* hydroxylated monoclinic HfO2(-111) surface with 2.3 terminal and 2.3 bridging OH groups per nm², reaction MoCl5 → MoCl4* + Cl* at a full inhibitor layer of aniline (bound by aniline + OH* → C6H6N* + H2O; 4.6 per nm²), at a gas pressure of 10 Pa, in a 1.31 nm² simulation cell: transition-state theory on rev-vdW-DF2//r2SCAN+rVV10 (remark: not checked against measurements; from a constrained structure, not a true saddle; with estimated vibrations) base-10 logarithm of the unimolecular rate constant from the adsorbed state in s⁻¹ at 400 °C -34.4
* clean TiN(100) surface, reaction [CH3O3S]* + Mo(CO)6 → [CH3O3S]Mo(CO)5* + CO at a full inhibitor layer of methanesulfonic acid (bound by MeSO3H → CH3SO3* + ½ H2; 5.6 per nm²), less one molecule per cell,, at a gas pressure of 10 Pa, in a 1.78 nm² simulation cell: transition-state theory on rev-vdW-DF2//r2SCAN+rVV10 (remark: not checked against measurements; with estimated vibrations) Arrhenius activation energy of the surface reaction starting from the adsorbed state at 250 °C 1.37 eV, base-10 logarithm of the unimolecular rate constant from the adsorbed state in s⁻¹ at 250 °C -2.6, log10 of the reverse rate constant in s⁻¹ at 250 °C 4.5, Arrhenius activation energy for desorption of the gaseous product at 250 °C 0.84 eV, base-10 logarithm of the product desorption rate constant in s⁻¹ at 250 °C 9.3, log10 of the reactive sticking probability at 250 °C -13.6